Computed values

We ran PET-MAD-S 1.6 (machine-learned potential) on orthorhombic Zn2Cd2STeSe2 in Amm2, no. 38 and found that its speed of sound (shear waves, polycrystal) is 1.962 km s⁻¹ and its elastic-constant Debye temperature T_D is 220.3 K.

We ran GGA-PBEsol on trigonal Al5Ni in P-3m1, no. 164 and found that its min. optical phonon freq. at Γ (imag. as negative) is 82.07 cm-1.